First-principles data

crystal  space group  system  method  remark  result
Si  Fd-3m  ordered alloy with Sb on 1 of 16 Si sites, neutral Si15Sb cell of symmetry F-43m, in shear on (111) along [11-2], other stresses relaxed  RPBE  -  Cauchy shear stress at 21% shear strain 5.58 GPa; Cauchy shear stress at 24.5% shear strain 6.23 GPa; Cauchy shear stress at 28% shear strain 6.53 GPa; Cauchy shear stress at 31.5% shear strain 6.60 GPa; Cauchy shear stress at 35% shear strain 6.55 GPa; Cauchy shear stress at 38.5% shear strain 6.49 GPa
aluminum  Fm-3m, no. 225  relaxed (111)[11-2] shear, constant hydrostatic P = 4 GPa, stress and strain measured from the pressurized state  r2SCAN  -  Cauchy shear stress at 1.4% shear strain 0.67 GPa; Cauchy shear stress at 3.5% shear strain 1.64 GPa; Cauchy shear stress at 7% shear strain 3.05 GPa; Cauchy shear stress at 10.5% shear strain 3.93 GPa; Cauchy shear stress at 14% shear strain 4.44 GPa
MgO  Fm-3m  in shear on (111) along [11-2], other stresses relaxed  PBEsol  -  Cauchy shear stress at 1.4% shear strain 1.62 GPa; Cauchy shear stress at 3.5% shear strain 4.08 GPa; Cauchy shear stress at 7% shear strain 8.19 GPa; Cauchy shear stress at 10.5% shear strain 12.1 GPa; Cauchy shear stress at 14% shear strain 15.8 GPa; Cauchy shear stress at 17.5% shear strain 19.0 GPa
indium(III) phosphide  F-43m, no. 216  fully relaxed (110)[001] shear deformation  PBEsol  -  Cauchy shear stress at 1.4% shear strain 0.60 GPa; Cauchy shear stress at 3.5% shear strain 1.51 GPa; Cauchy shear stress at 7% shear strain 3.00 GPa; Cauchy shear stress at 10.5% shear strain 4.52 GPa; Cauchy shear stress at 14% shear strain 6.02 GPa; Cauchy shear stress at 17.5% shear strain 7.46 GPa
gallium(III) nitride  P63mc, no. 186  ordered alloy formed by replacing 1 out of every 6 Ga atoms with Al, wurtzite phase, neutral Ga5AlN6 cell with P31m symmetry, sheared on the (10-10) plane in the [-12-10] direction, all other stresses relaxed to zero  PBEsol  -  Cauchy shear stress at 21% shear strain 17.9 GPa; Cauchy shear stress at 24.5% shear strain 18.9 GPa; Cauchy shear stress at 28% shear strain 18.9 GPa; Cauchy shear stress at 29.8% shear strain 18.7 GPa; Cauchy shear stress at 31.5% shear strain 18.1 GPa
carbon  Fd-3m, no. 227  fully relaxed (111)[1-10] shear deformation  RPBE  -  Cauchy shear stress at 21% shear strain 86.8 GPa; Cauchy shear stress at 24.5% shear strain 94.8 GPa; Cauchy shear stress at 28% shear strain 99.6 GPa; Cauchy shear stress at 28.9% shear strain 99.8 GPa; Cauchy shear stress at 29.8% shear strain 99.3 GPa; Cauchy shear stress at 30.6% shear strain 96.8 GPa
platinum dialuminide  Fm-3m, no. 225  fluorite phase, (001)[100] shear deformation with the remaining strain components free to relax  PBEsol  past the first instability in r2SCAN  Cauchy shear stress at 9.6% shear strain 3.15 GPa; Cauchy shear stress at 10.5% shear strain 3.08 GPa; Cauchy shear stress at 14% shear strain 1.46 GPa
aluminum nitride  P63mc, no. 186  WZ structure, constant hydrostatic P = 8 GPa, (0001)[1-100] shear loading, other σij relaxed, stress and strain referenced to the unsheared crystal at P  RPBE  -  Cauchy shear stress at 21% shear strain 17.4 GPa; Cauchy shear stress at 24.5% shear strain 18.3 GPa; Cauchy shear stress at 28% shear strain 18.6 GPa; Cauchy shear stress at 31.5% shear strain 18.0 GPa
scandium trialuminide  Pm-3m, no. 221  L12 structure, in shear on (111) along [11-2], other stresses relaxed  r2SCAN  -  Cauchy shear stress at 21% shear strain 7.26 GPa; Cauchy shear stress at 22.8% shear strain 7.10 GPa; Cauchy shear stress at 24.5% shear strain 6.54 GPa
zirconium diboride  P6/mmm, no. 191  AlB2 prototype, fully relaxed shear in the (0001)[1-100] slip system  PBEsol  -  Cauchy shear stress at 21% shear strain 41.5 GPa
gallium(III) arsenide  F-43m, no. 216  fully relaxed (110)[1-10] shear deformation  RPBE  -  Cauchy shear stress at 21% shear strain 5.01 GPa; Cauchy shear stress at 24.5% shear strain 5.51 GPa; Cauchy shear stress at 28% shear strain 5.85 GPa; Cauchy shear stress at 31.5% shear strain 6.02 GPa; Cauchy shear stress at 35% shear strain 6.02 GPa; Cauchy shear stress at 38.5% shear strain 5.99 GPa
Ru  P63/mmc  in shear on (10-10) along [-12-10], other stresses relaxed  PBEsol  -  Cauchy shear stress at 1.4% shear strain 2.92 GPa; Cauchy shear stress at 3.5% shear strain 7.27 GPa; Cauchy shear stress at 7% shear strain 14.1 GPa; Cauchy shear stress at 10.5% shear strain 19.6 GPa
gold  Fm-3m, no. 225  fully relaxed (111)[11-2] shear deformation  PBEsol  so low a stress is rough, and there may be a later peak  Cauchy shear stress at 14% shear strain 0.68 GPa; Cauchy shear stress at 17.5% shear strain 0.57 GPa
gallium(III) oxide  C2/m, no. 12  β-Ga2O3 structure, b < c < a, β = 104°, (100)[010] shear, other stress components relaxed  RPBE  -  Cauchy shear stress at 1.4% shear strain 1.26 GPa; Cauchy shear stress at 3.5% shear strain 3.13 GPa; Cauchy shear stress at 5.2% shear strain 4.65 GPa; Cauchy shear stress at 6.1% shear strain 5.38 GPa; Cauchy shear stress at 7% shear strain 6.11 GPa; Cauchy shear stress at 8.8% shear strain 7.48 GPa
calcium fluoride  Fm-3m, no. 225  fluorite phase, (001)[100] shear deformation with the remaining strain components free to relax  PBEsol  past the first instability in r2SCAN  Cauchy shear stress at 45.5% shear strain 9.89 GPa; Cauchy shear stress at 49% shear strain 9.55 GPa
lithium tantalate  R3c, no. 161  LiNbO3 prototype, fully relaxed shear in the (0001)[1-100] slip system  PBEsol  -  Cauchy shear stress at 1.4% shear strain 1.27 GPa; Cauchy shear stress at 3.5% shear strain 3.04 GPa; Cauchy shear stress at 7% shear strain 5.59 GPa; Cauchy shear stress at 10.5% shear strain 7.49 GPa; Cauchy shear stress at 12.2% shear strain 8.00 GPa; Cauchy shear stress at 14% shear strain 8.20 GPa
tantalum mononitride  P-6m2, no. 187  WC-type phase, hydrostatic tensile preload held at 2 GPa, fully relaxed shear on the (0001) plane in the [1-100] direction, stress and strain zeroed after preloading  RPBE  -  Cauchy shear stress at 1.4% shear strain 3.05 GPa; Cauchy shear stress at 3.5% shear strain 7.56 GPa; Cauchy shear stress at 7% shear strain 14.7 GPa; Cauchy shear stress at 10.5% shear strain 20.6 GPa; Cauchy shear stress at 12.2% shear strain 22.7 GPa; Cauchy shear stress at 14% shear strain 23.9 GPa
Ir  Fm-3m  in shear on (111) along [-1-12], other stresses relaxed  PBEsol  past the first instability in r2SCAN  Cauchy shear stress at 17.5% shear strain 30.7 GPa; Cauchy shear stress at 19.3% shear strain 30.8 GPa; Cauchy shear stress at 21% shear strain 30.7 GPa; Cauchy shear stress at 22.8% shear strain 30.2 GPa; Cauchy shear stress at 24.5% shear strain 29.2 GPa
platinum  Fm-3m, no. 225  fully relaxed (001)[100] shear deformation  RPBE  sensitive to the electronic smearing  Cauchy shear stress at 10.5% shear strain 0.14 GPa
tungsten  Im-3m, no. 229  sheared along [-1-11] on (112) with all other stress components relaxed to a constant 2 GPa hydrostatic tension, stress and strain in excess of their hydrostatic values  RPBE  -  Cauchy shear stress at 19.2% shear strain 16.2 GPa; Cauchy shear stress at 21% shear strain 15.6 GPa
Ge  Fd-3m  ordered alloy with Mg on 1 of 16 Ge sites, neutral Ge15Mg cell of symmetry F-43m, in shear on (111) along [11-2], other stresses relaxed  r2SCAN  -  Cauchy shear stress at 21% shear strain 4.42 GPa; Cauchy shear stress at 24.5% shear strain 4.65 GPa; Cauchy shear stress at 25.8% shear strain 4.66 GPa; Cauchy shear stress at 28% shear strain 4.62 GPa; Cauchy shear stress at 31.5% shear strain 4.54 GPa
boron arsenide  F-43m, no. 216  fully relaxed (111)[-1-12] shear deformation  PBEsol  -  Cauchy shear stress at 21% shear strain 25.6 GPa; Cauchy shear stress at 24.5% shear strain 27.7 GPa; Cauchy shear stress at 28% shear strain 27.1 GPa
rhodium metal  Fm-3m, no. 225  relaxed (111)[11-2] shear, constant hydrostatic P = 8 GPa, stress and strain measured from the pressurized state  RPBE  -  Cauchy shear stress at 15.4% shear strain 12.5 GPa; Cauchy shear stress at 17.5% shear strain 12.3 GPa; Cauchy shear stress at 21% shear strain 10.5 GPa
molybdenum  Im-3m, no. 229  sheared along [-1-11] on (112) with all other stress components relaxed to a constant 2 GPa hydrostatic tension, stress and strain in excess of their hydrostatic values  r2SCAN  -  Cauchy shear stress at 17.5% shear strain 16.2 GPa; Cauchy shear stress at 19.2% shear strain 16.0 GPa; Cauchy shear stress at 21% shear strain 15.2 GPa
molybdenum disilicide  I4/mmm, no. 139  C11b phase, pure shear stress on the (010) plane in the [100] direction  PBEsol  past the first instability in r2SCAN  Cauchy shear stress at 17.5% shear strain 29.5 GPa; Cauchy shear stress at 21% shear strain 32.5 GPa; Cauchy shear stress at 24.5% shear strain 34.5 GPa; Cauchy shear stress at 28% shear strain 35.3 GPa; Cauchy shear stress at 31.5% shear strain 34.7 GPa; Cauchy shear stress at 35% shear strain 7.74 GPa
purple gold  Fm-3m, no. 225  fluorite phase, (001)[100] shear deformation with the remaining strain components free to relax  RPBE  the structure may change to another form before the highest stress  Cauchy shear stress at 14.9% shear strain 3.84 GPa; Cauchy shear stress at 15.8% shear strain 3.89 GPa; Cauchy shear stress at 17.5% shear strain 4.09 GPa; Cauchy shear stress at 18.4% shear strain 4.08 GPa; Cauchy shear stress at 19.2% shear strain 3.94 GPa; Cauchy shear stress at 21% shear strain 3.62 GPa
titanium mononitride  Fm-3m, no. 225  relaxed (110)[1-10] shear, constant hydrostatic P = 8 GPa, stress and strain measured from the pressurized state  PBEsol  past the first instability in r2SCAN  Cauchy shear stress at 14% shear strain 33.6 GPa; Cauchy shear stress at 17.5% shear strain 36.7 GPa; Cauchy shear stress at 21% shear strain 37.7 GPa; Cauchy shear stress at 24.5% shear strain 37.1 GPa; Cauchy shear stress at 28% shear strain 35.6 GPa
cadmium telluride  F-43m, no. 216  fully relaxed (111)[1-10] shear deformation  RPBE  -  Cauchy shear stress at 42% shear strain 2.25 GPa; Cauchy shear stress at 45.5% shear strain 2.04 GPa
TiSi2  Fddd  C54 structure, axes b < a < c, in shear on (001) along [100], other stresses relaxed  RPBE  -  Cauchy shear stress at 21% shear strain 13.6 GPa; Cauchy shear stress at 24.5% shear strain 14.0 GPa; Cauchy shear stress at 26.2% shear strain 13.7 GPa; Cauchy shear stress at 28% shear strain 13.0 GPa
SiC  P63mc  4H polytype, in shear on (0001) along [2-1-10], other stresses relaxed  r2SCAN  -  Cauchy shear stress at 21% shear strain 29.8 GPa; Cauchy shear stress at 24.5% shear strain 32.6 GPa; Cauchy shear stress at 28% shear strain 34.5 GPa; Cauchy shear stress at 31.5% shear strain 35.3 GPa; Cauchy shear stress at 33.2% shear strain 35.3 GPa; Cauchy shear stress at 34.1% shear strain 35.2 GPa
Cu  Fm-3m  in shear on (001) along [110], other stresses relaxed  RPBE  -  Cauchy shear stress at 1.4% shear strain 0.99 GPa; Cauchy shear stress at 3.5% shear strain 2.43 GPa; Cauchy shear stress at 7% shear strain 4.57 GPa; Cauchy shear stress at 10.5% shear strain 6.18 GPa; Cauchy shear stress at 14% shear strain 7.25 GPa
zirconium mononitride  Fm-3m, no. 225  fully relaxed (001)[110] shear deformation  PBEsol  -  Cauchy shear stress at 1.4% shear strain 1.73 GPa; Cauchy shear stress at 3.5% shear strain 4.33 GPa; Cauchy shear stress at 7% shear strain 8.76 GPa; Cauchy shear stress at 10.5% shear strain 13.5 GPa; Cauchy shear stress at 14% shear strain 18.0 GPa; Cauchy shear stress at 17.5% shear strain 22.2 GPa